Computed values

Crystal, System, Theory, Remark, Bond length S-Ge [Å], Bond length S-Si (to the adsorbate) [Å]
"Ge(100)-(2×1), with one SH and one H on each dimer, and every SH on the same side of the row", "surface S atom (bonded to Ge, and to Si of the adsorbate; 0.1 Å above the adsorbate-free surface's top heavy atom) beside the adsorbed product of the step S-H* + SiH3(NiPr2) → S-SiH3* + HNiPr2, coverage 0.78 per nm²", r²SCAN+rVV10, the product may have lower forms, 2.26, 2.13